DFT results

When a neutral zirconium vacancy (site 3 of 3) in Zr6C5N (space group P-3m1) (36-atom host supercell) is calculated with PBEsol, the mean outward shift of the defect site's first shell of neighbours is 0.121 Å and the largest shift of a host atom is 0.123 Å.
When ordered In0.5Al0.5P (space group P3m1) is calculated with PBE (remark: doubtful: it includes the strain energy of another functional's geometry), the formation energy is -0.39 eV per atom.